{"formula": "La2MoO6", "sg": "I-42m", "case": "(101) surface", "xc": "HSE06, as a correction to r2SCAN", "remark": "about 0.5 eV more on a face of like energy", "E_vac − E_C (HSE06) [eV]": 1.53, "HSE06 ionization potential [eV]": 6.71}
{"formula": "monoclinic MoGaO3 (22-1)", "sg": "C2/c", "xc": "HSE06, as a correction to r2SCAN+U", "remark": "about 1.3 eV less on a face of like energy", "E_vac − E_C (HSE06) [eV]": 3.21, "HSE06 ionization potential [eV]": 5.62}
{"formula": "cubic HfSr2SiO6 (100)", "sg": "Fm-3m", "xc": "HSE06, as a correction to r2SCAN", "remark": "from the mean of two faces 2.3 eV apart; about 0.9 eV more on a face of like energy", "E_vac − E_C (HSE06) [eV]": -0.34, "HSE06 ionization potential [eV]": 5.65}
{"formula": "CaNdNiTaO6", "sg": "P21", "case": "(001) surface", "xc": "HSE06, as a correction to r2SCAN+U", "remark": "from the mean of two faces 1.2 eV apart; about 1.3 eV more on a face of like energy; 4f levels left out", "E_vac − E_C (HSE06) [eV]": 0.87, "HSE06 ionization potential [eV]": 6.10}